Formula, Space group, System, Theory, Surface energy γ [J m⁻²]
NiZrGe2, Pmn21, "(100)-oriented surface, t_film = 7.9 Å", PET-OMat-S (machine-learned potential), 1.21